With LAK on r2SCAN geometries, we obtain for an O atom (bonded to 1 In and 2 Ga; 3.57 Å from the defect) at an O vacancy holding one H (charge +1; as H on metal; the missing O was bonded to 1 In and 2 Ga; nearest metals Ga at 1.7 Å, In at 2.2 Å, Ga at 2.8 Å, Ga at 3.0 Å and Ga at 3.3 Å) in non-crystalline In-Ga oxide of metal composition In:Ga = 1:5 (remark: such values missed their lab check; a learned potential made the glass; includes a lasting rearrangement of the glass) a ¹⁷O quadrupolar coupling constant C_Q of 5.15 MHz.